Computed values

Q: What does r2SCAN ΔSCF on r2SCAN+rVV10 geometries give for an F atom (in F2N; bonded to N; one of 2 alike) of reacted NF3 (split into F2N (on Ge) and F (on Si)) on Si0.5Ge0.5(100)-(2×1), with one H on each dimer atom (coverage 0.82 per nm²) (remark: not checked against measurements; one random arrangement of the alloy; other products may be lower)?
A: The ΔBE_initial(F 1s) vs. F bonded to N in NF3(g) is -1.78 eV.